formula, system, theory, number of unpaired electrons (nα − nβ) at r = 1 Å, number of unpaired electrons (nα − nβ) at r = 1.1 Å, number of unpaired electrons (nα − nβ) at r = 1.2 Å, number of unpaired electrons (nα − nβ) at r = 1.3 Å, number of unpaired electrons (nα − nβ) at r = 1.4 Å, number of unpaired electrons (nα − nβ) at r = 1.8 Å
"Ta–Bi pair (neutral atoms, isolated)", "lowest electronic state found, unrestricted calculation", scalar-relativistic r2SCAN, 0.00, 0.00, 2, 2, 2, 2